First-principles data

ScAlB₄ in Cmmm
functional: DFT (r2SCAN)
bare Drude plasma energy: 4.31 eV
unscreened plasma energy (minimum over polarisation directions): 3.33 eV
first (lowest) plasmon energy: 20.36 eV
solar absorptivity of the opaque material: 47 %
VLT (10 nm film): 36 %
width of the hyperbolic frequency range: 0.00 eV

Ba₂Pd₃AgGa₄ in P-4m2
functional: DFT (r2SCAN)
bare Drude plasma energy: 4.25 eV
unscreened plasma energy (minimum over polarisation directions): 3.10 eV
first (lowest) plasmon energy: 11.02 eV
plasmonic quality factor −ε_1/ε_2 at 633 nm: 0.76
solar absorptivity of the opaque material: 31 %
VLT (10 nm film): 35 %

La₂MgRuC in P4/mmm
functional: DFT (r2SCAN)
bare Drude plasma energy: 3.57 eV
unscreened plasma energy (minimum over polarisation directions): 3.38 eV
first (lowest) plasmon energy: 5.68 eV
plasmonic quality factor −ε_1/ε_2 at 633 nm: 0.19
solar absorptivity of the opaque material: 44 %
VLT (10 nm film): 29 %

Sc₂NiIn in P4/mmm
functional: DFT (r2SCAN)
bare Drude plasma energy: 4.75 eV
unscreened plasma energy (minimum over polarisation directions): 4.40 eV
first (lowest) plasmon energy: 12.98 eV
solar absorptivity of the opaque material: 47 %
VLT (10 nm film): 30 %
width of the hyperbolic frequency range: 0.00 eV

LaNi₄Cu in P-6m2
functional: DFT (r2SCAN)
bare Drude plasma energy: 3.38 eV
unscreened plasma energy (minimum over polarisation directions): 3.09 eV
first (lowest) plasmon energy: 19.23 eV
plasmonic quality factor −ε_1/ε_2 at 633 nm: 0.33
solar absorptivity of the opaque material: 37 %
VLT (10 nm film): 22 %

HoRhIn in P-62m
functional: DFT (r2SCAN)
bare Drude plasma energy: 3.44 eV
unscreened plasma energy (minimum over polarisation directions): 2.95 eV
first (lowest) plasmon energy: 13.27 eV
plasmonic quality factor −ε_1/ε_2 at 633 nm: 0.01
solar absorptivity of the opaque material: 40 %
VLT (10 nm film): 29 %

Ti₂Rh₆B in Fm-3m
functional: DFT (r2SCAN)
bare Drude plasma energy: 4.60 eV
first (lowest) plasmon energy: 10.27 eV
solar absorptivity of the opaque material: 39 %
VLT (10 nm film): 8 %
mean imaginary part of the interband dielectric function from 800 to 2500 nm: 31

Ni3Al15Ge4 in Im-3m
functional: DFT (r2SCAN)
bare Drude plasma energy: 2.34 eV
first (lowest) plasmon energy: 16.57 eV
solar absorptivity of the opaque material: 36 %
VLT (10 nm film): 11 %
mean imaginary part of the interband dielectric function from 800 to 2500 nm: 46

Zr₆NiS₂ in P-62m
functional: DFT (r2SCAN)
bare Drude plasma energy: 3.02 eV
unscreened plasma energy (minimum over polarisation directions): 1.54 eV
first (lowest) plasmon energy: 12.53 eV
plasmonic quality factor −ε_1/ε_2 at 633 nm: 0.03
solar absorptivity of the opaque material: 40 %
VLT (10 nm film): 21 %

zirconium digermanide in Fddd
functional: DFT (r2SCAN)
bare Drude plasma energy: 5.47 eV
unscreened plasma energy (minimum over polarisation directions): 5.26 eV
first (lowest) plasmon energy: 17.91 eV
solar absorptivity of the opaque material: 40 %
VLT (10 nm film): 19 %
width of the hyperbolic frequency range: 0.00 eV

Pd₅Ga₃ in Cmmm
functional: DFT (r2SCAN)
bare Drude plasma energy: 4.73 eV
unscreened plasma energy (minimum over polarisation directions): 4.44 eV
first (lowest) plasmon energy: 14.37 eV
plasmonic quality factor −ε_1/ε_2 at 633 nm: 0.11
solar absorptivity of the opaque material: 39 %
VLT (10 nm film): 21 %

Ba₄Au in Pm-3m
functional: DFT (r2SCAN)
bare Drude plasma energy: 1.99 eV
first (lowest) plasmon energy: 3.68 eV
extent of the optically clear region above the plasmon energy: 0.05 eV
plasmonic quality factor −ε_1/ε_2 at 633 nm: 1.1
solar absorptivity of the opaque material: 39 %
VLT (10 nm film): 53 %

Ca3Ag2Au2 in Cmmm
functional: DFT (r2SCAN)
bare Drude plasma energy: 4.87 eV
unscreened plasma energy (minimum over polarisation directions): 4.57 eV
first (lowest) plasmon energy: 8.99 eV
plasmonic quality factor −ε_1/ε_2 at 633 nm: 1.1
solar absorptivity of the opaque material: 32 %
VLT (10 nm film): 48 %

Zr₂CuAl₂ in C2/m
functional: DFT (r2SCAN)
bare Drude plasma energy: 3.05 eV
unscreened plasma energy (minimum over polarisation directions): 2.83 eV
first (lowest) plasmon energy: 15.61 eV
plasmonic quality factor −ε_1/ε_2 at 633 nm: 0.15
solar absorptivity of the opaque material: 45 %
VLT (10 nm film): 33 %

MgPd₂Zn₅ in Pbam
functional: DFT (r2SCAN)
bare Drude plasma energy: 7.78 eV
unscreened plasma energy (minimum over polarisation directions): 7.55 eV
first (lowest) plasmon energy: 13.05 eV
plasmonic quality factor −ε_1/ε_2 at 633 nm: 0.99
solar absorptivity of the opaque material: 22 %
VLT (10 nm film): 34 %

BaZn₃As₃ in Pm-3n
functional: DFT (r2SCAN)
bare Drude plasma energy: 3.56 eV
first (lowest) plasmon energy: 12.69 eV
solar absorptivity of the opaque material: 63 %
VLT (10 nm film): 60 %
mean imaginary part of the interband dielectric function from 800 to 2500 nm: 8.7